Simulation summary

At the r2SCAN level, AcNiGa2 (space group Cmmm) shows an average Bader charge of Ac of 1.60 e, an average Bader charge of Ni of -0.63 e and an average Bader charge of Ga of -0.49 e.

At the r2SCAN+rVV10 level, Rb2KPaSe4 (space group P2/m) shows an average Bader charge of Rb of 0.80 e, an average Bader charge of K of 0.79 e, an average Bader charge of Pa of 2.18 e and an average Bader charge of Se of -1.14 e.

According to r2SCAN, PdHf (space group Cmcm) has an average Bader charge of Hf of 1.66 e and an average Bader charge of Pd of -1.66 e.

At the r2SCAN level, Al₄ZnNi₂La (space group Immm) shows an average Bader charge of La of 1.46 e, an average Bader charge of Ni of -2.75 e, an average Bader charge of Zn of -0.29 e and an average Bader charge of Al of 1.09 e.

At the r2SCAN level, Hf2Cr4Ge3C3 (space group C2/c) shows an average Bader charge of Hf of 1.81 e, an average Bader charge of Cr of 1.03 e, an average Bader charge of Ge of -0.82 e and an average Bader charge of C of -1.76 e.

According to r2SCAN+rVV10, CeNa₂Sb₂S₆ (space group C2/m) has an average Bader charge of Na of 0.86 e, an average Bader charge of Ce of 1.94 e, an average Bader charge of Sb of 1.32 e and an average Bader charge of S of -1.05 e.

According to r2SCAN, V4Mn3Rh (space group P4/mmm) has an average Bader charge of V of 0.73 e, an average Bader charge of Mn of -0.45 e and an average Bader charge of Rh of -1.57 e.

At the r2SCAN level, ZnCoCa₂N (space group P4/mmm) shows an average Bader charge of Ca of 1.34 e, an average Bader charge of Co of -0.03 e, an average Bader charge of Zn of -1.08 e and an average Bader charge of N of -1.56 e.

At the r2SCAN+rVV10 level, AgIBr (space group P-1) shows an average Bader charge of Ag of 0.48 e, an average Bader charge of I of 0.01 e and an average Bader charge of Br of -0.49 e.

According to r2SCAN, MnNbTi₄ (space group C2/m) has an average Bader charge of Ti of 0.69 e, an average Bader charge of Nb of -0.79 e and an average Bader charge of Mn of -1.99 e.

At the r2SCAN level, ordered SrAg₂Ga₀.₅Al₁.₅ (space group P-4m2) shows an average Bader charge of Sr of 1.39 e, an average Bader charge of Ag of -1.32 e, an average Bader charge of Ga of -0.11 e and an average Bader charge of Al of 0.87 e.

At the r2SCAN+rVV10 level, AuAg₅Te₄ (space group C2/m) shows an average Bader charge of Ag of 0.20 e, an average Bader charge of Au of -0.31 e and an average Bader charge of Te of -0.17 e.